DFT results

Within r²SCAN, the (100) surface of Ag8Ge (I4/mmm) (8.6 Å film) is found to have a computed band gap of 0.0 eV.

Within LDA, the (10-10) facet of In2AgSc3 (P-3m1) (8.5-Å-thick slab) is found to have a computed band gap of 0.0 eV.

Ni4Co3Fe2Mn (Pmm2) was studied in LDA (remark: doubtful), where its computed band gap equals 0.0 eV.

Within AM05, rock-salt MgSe (Fm-3m) is found to have a computed band gap of 1.8 eV. In experiments on MgSe (zinc blende, F-43m), the band gap is 4.05 eV (300 K).

Within HSE12, SnNb8 (I4/mmm) is found to have a computed band gap of 0.0 eV.

Within rVV10, a sheet of YCuMnTe3 (Cmcm) (2 layers) is found to have a computed band gap of 0.0 eV.

In2CuAgTe3S (Cm) was studied in r2SCANh, where its computed band gap equals 0.6 eV.

Within HSE, the (100) facet of Zn2CdS3 (Imm2) (3.9-Å-thick slab) is found to have a computed band gap of 3.6 eV.

The (110) surface of KNaPdSe2 (Cmc21) (14.3 Å film) was studied in GGA-PBEsol (remark: doubtful: the gap is so narrow that the bands may be crossed or inverted), where its computed band gap equals 0.0 eV.

Within GGA-PBEsol, the (11-20) surface of KLiTlSb (R3m) (4.7 Å film) is found to have a computed band gap of 0.9 eV.

InZn3Ca2 (Cm) was studied in HSE, where its computed band gap equals 0.0 eV.

In3Pt2Sr (Cmcm) was studied in HSE, where its computed band gap equals 0.0 eV.